Computed values

| Formula | System | Theory | Remark | Result |
|---|---|---|---|---|
| α-cristobalite SiO2 (101) with silanol number α_OH = 4.9 nm⁻² (single silanols) | C atom (in a molecule with no bond to the surface; bonded to 2 H and 2 C; one of 2 alike) of intact adsorbed BuNH2, surface coverage 0.61 nm⁻² | HSE06 ΔSCF on r²SCAN+rVV10 geometries | not checked against measurements | core-level C 1s binding-energy shift (relative to C bonded to 2 H and 2 C in gaseous BuNH2, a mean over 2 such atoms) -0.27 eV |
| hydroxylated α-Al2O3 (0001) facet with bridge-bonded OH at a surface concentration of 15.3/nm² | C atom (in C8H17Cu2N2; bonded to 3 H and C; C-C 1.51 Å) of the adsorbed product of the step O-H* + [Cu(iPr-amd)]2 → O-Cu2(iPr-amd)* + HiPr-amd (iPr-amd = N,N'-diisopropylacetamidinato), surface coverage 0.73 nm⁻² | PBEsol ΔSCF on r²SCAN+rVV10 geometries | not checked against measurements; the product may have lower forms | core-level C 1s binding-energy shift (relative to C bonded to 3 H and C in gaseous [Cu(iPr-amd)]2, C-C 1.53 Å) -0.10 eV |
| am-HfO2 with a surface OH concentration of 6.7 per nm² | C atom (in a molecule with no bond to the surface; bonded to 2 H and 2 C; one of 2 alike) of intact adsorbed 3-hexyne, surface coverage 0.84 nm⁻² | PBEsol ΔSCF on r²SCAN+rVV10 geometries | not checked against measurements; one small patch, and a learned potential made the glass | core-level C 1s binding-energy shift (relative to C bonded to 2 H and 2 C in gaseous hexyne) -1.21 eV |
| pristine Ru(0001) | C atom (bonded to 3 H and N; one of 8 alike) of intact adsorbed Hf(NMe2)4, surface coverage 0.99 nm⁻² | RPBE ΔSCF on r²SCAN+rVV10 geometries | not checked against measurements | core-level C 1s binding-energy shift (relative to C bonded to 3 H and N in gaseous Hf(NMe2)4, a mean over 8 such atoms, after adding the adsorbate-free surface's work function) -0.53 eV |